formula	symmetry	method	volume [Å³/atom]
Sr₂CaPBi	P4/mmm, #123	r2SCAN	36.0